DFT results

When TiPtS2Se2 (space group P3m1) (-3% strain along the [1-100] axis, no transverse cell relaxation) is calculated with r²SCAN+D3(BJ), the mean distance to the nearest neighbour is 2.425 Å, the shortest distance from Se to its first shell of neighbours is 2.458 Å and the longest distance from Se to its first shell of neighbours is 2.574 Å.
When Cu5InF8 (space group I-4) is calculated with DFT (r2SCAN), the formation energy is -1.54 eV/atom.
We ran DFT (PBEsol) on La2SeSCl2 (space group Pmn21) and found that its mean electronic relative permittivity is 6.917 and its long-wavelength refractive index (mean over directions) is 2.630.
When PdFe8 (space group I4/mmm) is calculated with HISS (remark: doubtful: the cell isn't fully relaxed), the density of states within about 0.2 eV of the Fermi level is 0.448 states/eV per atom, the spin polarisation near the Fermi level is -48.95 % and the largest spin moment on one atom is 3.284 μB.